- CH3CCH adsorbed on Ir(100): rev-vdW-DF2 shortest C-Ir distance (adsorbate C, surface Ir) 2.10 Å, length of the C–H bond in the adsorbed state 1.10 Å, maximum C-C bond length within the adsorbate 1.50 Å